DFT results

| Formula | Space group | Functional | Remark | Result |
|---|---|---|---|---|
| Hf₂AuAl₃ | R3̄m | r2SCAN | - | bulk modulus B 142 GPa |
| LaCdTl | P63/mmc | r2SCAN | - | formation enthalpy -0.47 eV/atom |
| Ag₂MgGeO₄ (110) | Pc | r2SCAN | - | γ_surf 0.77 J m⁻² |
| SrY2S4 | Pnma | r2SCAN+rVV10 | - | volume 24.3 Å³/atom |
| Mg6FeO8 | Fm-3m | r2SCAN | - | total magnetic moment per atom 0.27 μ_B/atom |
| Rb₂Sn₂O₃ | R3̄m | HSE06 | - | calculated E_gap 1.79 eV |
| Ba₃Ga₂As₄ | Pnma | HSEsol | without LO-TO splitting | ω_max(Γ) 256 cm-1 |
| YCuIn2 | I4/mmm | r2SCAN with the coupling to phonons | - | electronic heat capacity coefficient γ_el (r2SCAN functional) 3.27 mJ/(mol K²) |